Calculations on a C atom (in C3H9Si; bonded to 3 H and Si; one of 3 alike) of reacted SiMe3F (split into C3H9Si (on O) and F (on Hf)) on clean monoclinic HfO<sub>2</sub>(-111) surface (adsorbed at a surface density of 0.76 × 10¹⁴ per cm²) with HSE06 ΔSCF on r2SCAN+rVV10 geometries (remark: not checked against measurements; other products may be lower) yield a core-level C 1s binding-energy shift (relative to C bonded to 3 H and Si in gaseous SiMe3F) of -0.84 eV.

Calculations on SF<sub>6</sub> adsorbed on the clean β-Si<sub>3</sub>N<sub>4</sub>(0001) surface (not dissociated, surface concentration 0.67E14 cm-2) with r2SCAN+rVV10 (remark: the surface is metastable, as it has a lower form; at best metastable, as a reacted form is lower in r2SCAN+rVV10) yield a net Bader charge of the adsorbate of -0.04 e and a vacuum-level change caused by the adsorbate of -0.74 eV.

Calculations on the reaction O-Zr(NEtMe)3* + O3 → O-Zr(NEtMe)2(NMeCHMe-OOOH)* (oxidant's insertion; following O-H* + Zr(NEtMe)4 → O-Zr(NEtMe)3* + HNEtMe; the grafted Zr is bonded to one O and one OH of the surface) on α-cristobalite SiO2(101) with 4.9 single silanols per nm² (1.63 nm² cell) with HSE06-D3(BJ)//r2SCAN+rVV10 (remark: not checked against measurements) yield an energy change on going from the separated reactants to the product of -2.33 eV.

Calculations on a surface O atom (bonded to 4 La; 0.8 Å below the adsorbate-free surface's top heavy atom) beside reacted XeF2 (split into Xe (on La) and 2 × F (on La)) on bare h-La<sub>2</sub>O<sub>3</sub>(0001) (adsorbed at a surface density of 0.83 × 10¹⁴ per cm²) with HSE06 ΔSCF on r2SCAN+rVV10 geometries (remark: its lab check passed, but had no case like this; other products may be lower; a little less sure, as it converged slowly) yield a binding energy E<sub>b</sub> of the oxygen 1s level with respect to the vacuum level of the surface without adsorbates (calibrated to one measured line) of 533.27 eV.

With ωB97X-D3(BJ), we obtain for the reaction of ReCl<sub>5</sub> with CH<sub>3</sub>OH to form Re(CH<sub>3</sub>O)Cl<sub>4</sub> and HCl in the gas phase a 298 K reaction entropy at 1 bar of -10.8 J/(mol K) and a zero-point energy correction to the reaction enthalpy of -8.8 kJ/mol.

Calculations on an O atom (bonded to 2 Ga and 1 Zn; 3.17 Å from the defect) at an O vacancy holding one H (charge +1; as H on metal; the missing O was bonded to 2 Ga and 1 Zn; nearest metals Ga at 1.8 Å, Zn at 2.0 Å, Ga at 3.1 Å, Ga at 3.5 Å and Zn at 3.6 Å) in amorphous ternary oxide containing gallium and zinc in a mole ratio of 1 to 1 with r2SCAN meta-GGA (remark: not checked against measurements; a learned potential made the glass; without the cell's charged background, about 0.2 eV higher per unit of positive charge; with the core hole its sign may differ) yield an initial-state chemical shift of the O 1s binding energy from its mean in the defect-free film of 0.48 eV and an initial-state ΔBE(O 1s) vs. the same atom without the defect of 0.25 eV.

Calculations on a B–Mg defect pair (BC–MgSi) in 4H-silicon carbide (at the h site of Si and the k site of C, spin moment 1 μB in charge state 0 and 0 μB in charge state -1) with HSE06 hybrid DFT (remark: one charge is never the lowest (negative U)) yield a ΔQ (0/-1) of 0.77 amu^½ Å and a peak atomic displacement for the 0/-1 charge-state pair of 0.08 Å.

With r2SCAN+rVV10 on rev-vdW-DF2 geometries, we obtain for an ordered monolayer of the thiol C7H8S (R-SH → RS* + ½ H2, R = benzyl) on bare Rh(111) surface (coverage 3.22 molecules nm⁻², 1 per surface cell) (remark: not checked against measurements) a per-molecule reaction energy ΔE<sub>r</sub> (from the uncoated surface and gaseous reactant, ΔE<sub>r</sub> < 0 favorable) of -2.67 eV and a substrate work function before coating of 5.25 eV.

With ωB97X-D3(BJ), we obtain for the activated complex of the gas-phase oxygen transfer Pt(CH<sub>3</sub>)<sub>2</sub>(CO)<sub>2</sub> + N<sub>2</sub>O → PtO(CH<sub>3</sub>)<sub>2</sub>(CO)<sub>2</sub> + N<sub>2</sub> (singlet reaction channel) a N···O separation in the bond undergoing cleavage of 1.75 Å, a Mayer bond order for the N-O bond being cleaved of 0.39, a Pt-O distance (forming bond) of 2.20 Å and a Mayer bond order of the forming Pt-O bond of 0.58.

Calculations on substitutional Tc on the Ti site (TcTi) in rutile (titania) (total magnetic moment 1 μB for q = +2 and 2 μB for q = +1) with r2SCAN meta-GGA (remark: depends on the cell's size; such values missed their lab check) yield an E<sub>rel</sub> (q = +2, from the q = +1 geometry) of 0.71 eV, a Huang-Rhys parameter for charge state +2, from the relaxed geometry of charge state +1 of 17, an effective phonon energy at charge +2, +2/+1 configuration coordinate of 33 meV, an E<sub>rel</sub> (q = +1, from the q = +2 geometry) of 0.73 eV, a Huang-Rhys parameter for charge state +1, from the relaxed geometry of charge state +2 of 18 and an effective phonon energy at charge +1, +2/+1 configuration coordinate of 32 meV.

With r2SCAN on r2SCAN+rVV10 geometries, we obtain for a Si atom (bonded to 2 Cl, and to 3 Ir of the surface) of intact adsorbed SiCl2 on clean Ir(111) surface (adsorbed at a surface density of 0.98 × 10¹⁴ per cm²) (remark: at best metastable, as a reacted form is lower) a Bader atomic charge q(Si) in the electronic ground state of 2.16 e, a net Bader charge of the core-ionized silicon atom, core-hole charge included of 1.02 e and an extra electrons in the adsorbate's Bader volumes with the core hole relative to the ground state (overestimate of charge transfer) of 1.72.

Calculations on interstitial C in GaAlSb2 [P-4m2] (an ordered alloy) with r2SCAN+rVV10 with HSE06 band edges (remark: a charge may not be stable; a lower state may be missing; spin-orbit coupling matters here, and is left out) yield a trap level E<sub>t</sub> − E<sub>v</sub> (2−/−) of 0.97 eV and a trap depth E<sub>c</sub> − E<sub>t</sub> (2−/−) of 0.12 eV.

With r2SCAN meta-GGA, we obtain for substitutional Fe on the Mo site (FeMo) in molybdenum phosphide [#187] a Fe Bader charge of 0.62 e, a local magnetic moment on Fe of 2.29 Bohr magnetons, an Ω<sub>rel</sub> of -2.5 Å³ and a nearest Fe–P separation of 2.41 Å.

With DFT (PBEsol), we obtain for In diffusing along the Cu(111)/TiN(111) CSL interface (N termination) (coincidence-site match of 4:3 surface cells, θ = 30°, TiN strain -2.4%, -2.4%) (remark: the same calculation in r2SCAN missed its lab check; an idealized interface) a ΔE<sub>seg</sub> (reference: most stable solute site in bulk Cu, negative = segregation favored) of -0.03 eV.

With LC-ωPBE-D3(BJ)/SMD//B3LYP-D4, we obtain for the aqueous cleavage of the Si-C bond of SiF3-CH2SiH3 (a cluster model of SiC or SiCO) by water (helped by NH3) (explicit solvation by 3 further H2O, 1 mol dm⁻³ etchant, by an associative mechanism) (remark: this method missed its lab check; the change with temperature is unreliable) a per-bond log10 TST rate (rate in s⁻¹) for 1 M etchant at T = 80 °C of -7.2.

Calculations on Nb on Sn's site next to a vacancy of Sn in rutile SnO2 [P42/mnm] (charge -2, spin 1/2, about C1 symmetry, nucleus: Sn with 6 O at 1.93 to 2.12 Å, 2.1 Å from the atom with the most spin) with PBEsol on HSE06 geometries yield a local spin population from Voronoi analysis of -0.006 electrons.

With r2SCAN ΔSCF on r2SCAN+rVV10 geometries, we obtain for a Cl atom (bonded to Si) of intact adsorbed SiH2Cl2 on hydroxylated monoclinic ZrO2(-111), with 4.5 bridging OH per nm² (coverage 0.75 per nm²) (remark: not checked against measurements; at best metastable, as a reacted form is lower; a bond of the surface opens) a ΔBE(Cl 2p3/2) vs. Cl bonded to Si in SiH<sub>2</sub>Cl<sub>2</sub>(g) of -3.54 eV, an initial-state contribution to the chlorine 2p3/2 chemical shift from chlorine bonded to silicon in SiH<sub>2</sub>Cl<sub>2</sub> vapour of -2.11 eV and a core-hole screening part of the Cl 2p3/2 CLS relative to Cl bonded to Si in an isolated SiH<sub>2</sub>Cl<sub>2</sub> molecule of -1.43 eV.

With r2SCAN ΔSCF, we obtain for a Sr–H defect pair (Sr<sub>Hf</sub>–H<sub>i</sub>) in ordered Hf<sub>0.5</sub>Zr<sub>0.5</sub>O<sub>2</sub> [#7] (polar orthorhombic phase, Hf and Zr in alternate (001) planes, charge -1, atom: Sr with 8 O at 2.26 to 3.07 Å, part of the defect) (remark: such values missed their lab check, which had only other elements) a Sr 3d XPS chemical shift vs. Sr on the Hf site (q = -2) of 0.23 eV, an initial-state component of the Sr 3d XPS chemical shift, referenced to strontium substituting for hafnium in the -2 charge state of 0.21 eV and a Sr 3d XPS shift due to final-state effects (referenced to strontium substituting for hafnium in the -2 charge state) of 0.02 eV.

With HSE06 ΔSCF on r2SCAN geometries, we obtain for a Zn–Zn defect pair (ZnIn–ZnIn) in bixbyite indium sesquioxide [#206] (charge 0, on the In site with 6 O at 2.13 to 2.23 Å, atom: In with 5 O at 2.10 to 2.20 Å, 3.5 Å from the defect) (remark: such values missed their lab check, which had only other elements) an indium 3d core-electron binding energy minus its value at the same site in the defect-free lattice of 0.28 eV and an In 3d core-level binding energy shift relative to the average over In sites in the perfect crystal of 0.30 eV.

With rev-vdW-DF2//r2SCAN+rVV10, we obtain for the etch step *InCl2 + Cl2(g) → *InCl2-Cl + Cl (on 1 As and 1 In), where Cl is shared with In (Cl2 splitting its Cl-Cl bond; once the site has reacted with 2 Cl2) on bare In0.5Ga0.5As(110) (1.46 nm² cell) (remark: not checked against measurements; a barrierless path may exist; a lower path may exist; a surface atom is also pulled from its site; the alloy is an ordered stand-in; the reacting atom has left the lattice; the saddle may be that of another motion) a backward reaction barrier of 1.45 eV.

With PBEsol on HSE06 geometries, we obtain for Tc incorporated on the Ga sublattice in InGaZnO₄ [No. 10] (Ga and Zn ordered in rows, charge +1, spin 3/2, about Cs symmetry, nucleus: In with 6 O at 2.15 to 2.32 Å, 3.72 Å from the atom with the most spin) (remark: the isotropic part lacks core polarization) an indium-115 isotropic HFC constant of 23.8 MHz and an anisotropic ¹¹⁵In hyperfine interaction constant b (A∥ = a + 2b) of 1.47 MHz.

Calculations on Ta at the coincidence interface of Ir(111) with Al-terminated α-Al2O3(0001) (most stable site, one solute atom per 0.77 nm², matched at 3:1 surface cells, rotated by 30°, Al2O3 strained by -1.1% and -1.1%) with r2SCAN meta-GGA (remark: an idealized interface, with no sites tried inside the Al2O3) yield a r<sub>min</sub>(Ta–Ir) measured from the solute of 2.70 Å, a Q<sub>Bader</sub>(Ta solute) of 1.81 e and a volume of the Voronoi polyhedron around the Ta solute of 14.2 Å³.

With r2SCAN meta-GGA, we obtain for a H interstitial (H<sub>i</sub>) in zinc(II) selenide (charge -1, C2v symmetry, local vibrational mode: the 3rd highest of 3, a bend or wag of H across its bonds to Zn and Zn) (remark: the structure may be metastable in r2SCAN) an ω<sub>harm</sub> of 751 cm-1, an ω<sub>harm</sub> (64-site cell, 1 k-point) of 759 cm-1 and a harmonic vibrational frequency of the deuterated defect (H → D) of 535 cm-1.

With r2SCAN meta-GGA, we obtain for one additional Br atom incorporated in an amorphous W<sub>2</sub>N matrix (mean across simulation boxes, uncorrected for zero-point motion) (remark: not checked against measurements; a site's energy may be too low, if the glass itself settled; the glass itself settled at a saddle, which makes this unsure; a most stable site has a host atom moved to another place, and a lower one may have been missed; an unconverged hop may be higher; leaves out a cell with no converged saddle; for H in metallic glasses such barriers are mostly above the measured ones; a learned potential made the glass) an activation energy for diffusion Q<sub>d</sub> of 4.64 eV.